Calculated properties

Task: estimate the rev-vdW-DF2 result for Ni(Me-amd)2 adsorbed on Ni/Si-terminated NiSi(111) precovered with 2.6 N(CH3)2 per nm² (1.54 nm² cell, Me-amd: N,N'-dimethylacetamidinate) (remark: the surface itself rearranges; a bond is so stretched that an adsorbate may be little more than its pieces; the layer rearranges into a higher form than its reference, and a lower one may exist).
Answer: Ni-N bond length of the adsorbed species 1.90 angstrom